Calculated properties

We ran hybrid DFT (HSE06) on a substitutional carbon impurity at the phosphorus site in a sheet of CaPS$_{3}$ (substituted fraction x = 1/6) (remark: doubtful: the cell's symmetry or starting geometry may have kept it from a lower structure) and found that its VBM depth below vacuum is 7.37 eV.